[PET-OMat-S (machine-learned potential)] Ag2Zn intermetallic [#139], In atom occupying a Zn lattice site (InZn), 1 in 9: substitution energy = 0.25 eV
[PBE] Sn2S3Se [Ima2], As substituting for Se, 1 in 4: lattice parameter a = 7.502 Å, cell parameter along the b axis = 10.76 Å, lattice parameter c = 7.466 Å, average of the 3 shortest interatomic distances from the doping site = 2.758 Å, lattice volume change on a per-atom basis = -0.534 %
[HSE06@PBE] Mg2ZnO3 (magnesium zinc oxide) [#12]: calculated direct band gap = 4.912 eV
[PBE] 3C-silicon carbide(110) surface, 6.2 Å film, hydrogen-capped: electron affinity = 2.71 eV